DFT results

Within r2SCAN on HSE06 geometries, Y on Al's site next to Zr on Al's site in wurtzite AlN in P63mc (charge 0, spin 1/2, about Cs symmetry) is found to have a summed spin population Σρ(Al) of 0.13 electrons, a summed spin population Σρ(N) of 0.26 electrons, a summed spin population Σρ(Y) of 0.10 electrons and a summed spin population Σρ(Zr) of 0.52 electrons.
Within r2SCAN on HSE06 geometries, a substitutional bismuth impurity at the aluminum site in alpha-Al<sub>2</sub>O<sub>3</sub> in R-3c, no. 167 (charge state -1, total spin 1/2, approximate point group C3) is found to have a summed spin population Σρ(Al) of 0.05 electrons, a summed spin population Σρ(Bi) of 0.49 electrons and a summed spin population Σρ(O) of 0.46 electrons.